Bi2Pd9Sb (P4/mmm, no. 123) / DFT-r2SCAN / average Bader charge of Pd -0.21 e / average Bader charge of Bi 0.63 e / average Bader charge of Sb 0.62 e
CaScAg2 (P4/mmm) / DFT-r2SCAN / absorptive part of the interband relative permittivity at 0.5 eV 68 / absorptive part of the interband relative permittivity at 0.75 eV 31 / absorptive part of the interband relative permittivity at 1 eV 10 / absorptive part of the interband relative permittivity at 1.25 eV 9.8 / absorptive part of the interband relative permittivity at 1.5 eV 8.7 / absorptive part of the interband relative permittivity at 2 eV 9.0
AuCuPdMg (F-43m, no. 216) / DFT-r2SCAN / minimum magnesium–gold bond distance d_min 2.69 Å / minimum magnesium–palladium bond distance d_min 2.69 Å / minimum palladium–copper bond distance d_min 2.69 Å
Ba5As9 (Fdd2, no. 43) / r2SCAN+rVV10 / N(EF) 0.22 per eV per atom
Ga4InZn3Sr2 (P-4m2, no. 115) / DFT-r2SCAN / ħω_p 5.32 eV / rms electron group velocity at EF 8.63 ×10⁵ m/s / resistivity–mean free path product (ρλ) 15.5 ×10⁻¹⁶ Ω m² / ħω_p,min 4.43 eV / maximum plasma energy ħω_p 5.71 eV / ρ × λ (best axis) 13.7 ×10⁻¹⁶ Ω m²
Tl2BaCeF8 (Pmmm) / DFT-r2SCAN / main component Vzz of the EFG tensor at Ce -12.1 ×10²¹ V/m² / asymmetry parameter η of the Ce EFG tensor 0.43
In2Zr5Si2 (Cmce, no. 64) / DFT-r2SCAN / n(Zr 4d) per atom summed over filled states 3.1 / barycentre of the filled part of the Zr 4d band referenced to the Fermi energy -1.78 eV / n(In 5s) per atom summed over filled states 1.2 / barycentre of the filled part of the In 5s band referenced to the Fermi energy -5.79 eV / n(In 5p) per atom summed over filled states 2.3 / barycentre of the filled part of the In 5p band referenced to the Fermi energy -2.00 eV
CrHgCl2 (C2/m, no. 12) / r2SCAN+U+rVV10 shifted to the HSE06 gap / absorption threshold for vertical transitions at α = 1 μm⁻¹ 2.98 eV / calculated absorption onset energy minus bandgap 0.25 eV / absorption threshold for vertical transitions at α = 10 μm⁻¹ 3.51 eV / linear absorption coefficient (direct transitions, 589 nm) 0.00 per μm / ideal solar cell efficiency for a 0.5 μm thick absorber with direct absorption only 4.0 %
Cd2Mg2KAs3 (R-3m, no. 166) / r2SCAN+rVV10 / single-crystal elastic constant C11 95.8 GPa / single-crystal elastic constant C12 36.0 GPa / single-crystal elastic constant C13 16.3 GPa / single-crystal elastic constant C33 58.2 GPa / single-crystal elastic constant C44 23.3 GPa / single-crystal elastic constant C14 2.4 GPa
GaPtMgCa (Cmc2_1, no. 36) / DFT-r2SCAN / ρλ along the worst axis 50.4 ×10⁻¹⁶ Ω m²
Zn2PtZr (F-43m, no. 216) / DFT-r2SCAN / average Bader volume of Zr 13.3 Å^3 / average Bader volume of Pt 23.4 Å^3 / average Bader volume of Zn 14.0 Å^3
CaY4Au5 (P4/mmm) / DFT-r2SCAN / absorptive part of the interband relative permittivity at 3 eV 7.0 / absorptive part of the interband relative permittivity at 5 eV 6.4
Cs2NpI4Cl2 (C2/m) / r2SCAN+U / normalized first moment of the occupied I 5p projected density of states about the VBM -0.98 eV / n(Cl 3p) per atom summed over filled states 5.4 / normalized first moment of the occupied Cl 3p projected density of states about the VBM -2.26 eV
La2Pt6P (C2/m) / DFT-r2SCAN / absorptive part of the interband relative permittivity at 3 eV 13 / absorptive part of the interband relative permittivity at 5 eV 9.9
Nb14TaHf (Cmmm, no. 65) / DFT-r2SCAN / hyperbolic bandwidth 0.00 eV / average imaginary part of the interband relative permittivity (800–2500 nm) 30
nickel(II) dicyanamide (NiC4N6) (P4_2/mnm, no. 136) / DFT-r2SCAN / depth of the other spin channel's band edge below the valence band maximum 0.46 eV / spin splitting between the conduction band edges 2.30 eV